First-principles data

[DFT-r2SCAN] Ca3Sc3Sn2TaO14 (P321), at p = 3 GPa: hole mass (harmonic mean over directions) = 1.744 m_e
[DFT-PBEsol] Mg2Zn3S2Te3 (R3m): hole mass (harmonic mean over directions) = 0.278 m_e
[DFT-r2SCAN] InAsS3Se (P1): hole mass (harmonic mean over directions) = 0.921 m_e, shear modulus (Hill average) = 10.70 GPa, Young's modulus (Hill average) = 26.96 GPa, Poisson's ratio (Hill average) = 0.260, longitudinal speed of sound in a polycrystal = 2.984 km/s
[BLYP] MgZn3STe3 (Amm2), -2% [100] uniaxial strain: hole mass (harmonic mean over directions) = 0.233 m_e
[r2SCAN+SOC] Ca2AsI (P3m1), +3.38% [0001]/[1-100] shear strain (remark: doubtful): hole mass (harmonic mean over directions) = 1.058 m_e
[DFT (LDA)] SnPt2S3Se3 (P3m1), (0001)-plane biaxial strain: -1.6%: hole mass (harmonic mean over directions) = 0.565 m_e
[HLE17] ZrSi4C5 (P3m1): hole mass (harmonic mean over directions) = 0.574 m_e
[DFT-r2SCAN] Sr2CaB2Se6 (C2/m): hole mass (harmonic mean over directions) = 0.592 m_e
[TASK] CsTlIn2ICl3 (Cm) (remark: doubtful): hole mass (harmonic mean over directions) = 1.262 m_e
[rVV10] Si2H7NS (Cc), (001)-plane biaxial strain: -0.75% (remark: doubtful: the cells may differ in a second way, such as a distortion that only some of them made, so their differences needn't come from the stated change): hole mass (harmonic mean over directions) = 1.591 m_e, energy relative to the unstrained cell = 0.702 meV/atom, mean in-plane stress, positive in tension = -0.376 GPa
[r2SCAN+D3(BJ)] C4Br6 (C2/m) (remark: doubtful): hole mass (harmonic mean over directions) = 1.774 m_e
[HSE06+D3] GaBN2 (P-6m2), at 1 GPa (remark: doubtful): hole mass (harmonic mean over directions) = 0.527 m_e
[DFT-PBEsol] ZnBe2S3 (Cc): hole mass (harmonic mean over directions) = 0.459 m_e, median energy of the optical transitions = 6.771 eV
[TASK] AlGa3N4 (Amm2): hole mass (harmonic mean over directions) = 0.752 m_e
[DFT-PBEsol] Ba2PbTe3 (P-3m1): hole mass (harmonic mean over directions) = 0.461 m_e, shear modulus (Hill average) = 18.92 GPa, Young's modulus (Hill average) = 48.22 GPa, elastic constant C11 = 59.20 GPa, elastic constant C12 = 17.69 GPa
[rev-vdW-DF2] PdO2F2 (P-1), (100)-plane biaxial strain: +0.8% (remark: doubtful): hole mass (harmonic mean over directions) = 3.393 m_e
[r2SCAN+D3(BJ)] fcc argon, at p = 3 GPa (remark: doubtful): hole mass (harmonic mean over directions) = 1.683 m_e
[DFT-PBEsol] Y3GaO6 (Cmc21), +1.6% uniaxial strain along [100] (remark: doubtful): hole mass (harmonic mean over directions) = 1.808 m_e
[DFT-PBEsol] tetragonal SrHfO3 (I4/mcm) (remark: doubtful): hole mass (harmonic mean over directions) = 2.316 m_e
[SCAN] Ti3Pt2NiSi3 (Imm2) (remark: doubtful): hole mass (harmonic mean over directions) = 1.563 m_e
[DFT-PBEsol] RbKCuP (P21/m) (remark: doubtful): hole mass (harmonic mean over directions) = 2.004 m_e
[DFT-r2SCAN] Hg2Mg3Se3Te2 (Cm) (remark: doubtful): hole mass (harmonic mean over directions) = 0.499 m_e
[HISS] C8H7NO2 (P21) (remark: doubtful): hole mass (harmonic mean over directions) = 2.087 m_e
[DFT-r2SCAN] titanite-type CaGe2O5 (C2/c), at p = 12 GPa: hole mass (harmonic mean over directions) = 2.636 m_e, median energy of the optical transitions = 11.27 eV
[LAK] ytterbium oxide chloride (R-3m), -3% [11-20] uniaxial strain (remark: 4f levels left out): hole mass (harmonic mean over directions) = 1.983 m_e
[rVV10] C7H8N4Te (P21), (010)-plane biaxial strain: -1% (remark: doubtful): hole mass (harmonic mean over directions) = 3.912 m_e
[DFT-r2SCAN] Tl2PdF3Cl (Amm2): hole mass (harmonic mean over directions) = 0.998 m_e, shear modulus (Hill average) = 8.84 GPa, Young's modulus (Hill average) = 23.64 GPa, Poisson's ratio (Hill average) = 0.338, longitudinal speed of sound in a polycrystal = 2.334 km/s
[DFT (LDA)] carbon ditelluride (P42/mnm): hole mass (harmonic mean over directions) = 0.554 m_e
[LAK] Ba2SnWS6 (Pmn21): hole mass (harmonic mean over directions) = 0.911 m_e
[DFT-PBEsol] Tl2NbO3F (I4mm), -0.5% [100] uniaxial strain (remark: doubtful): hole mass (harmonic mean over directions) = 0.874 m_e
[MS0] Sr4TeSe3 (Imma): hole mass (harmonic mean over directions) = 0.474 m_e
[r2SCAN+rVV10] Sn2Sb2Te5 (P-3m1): hole mass (harmonic mean over directions) = 0.105 m_e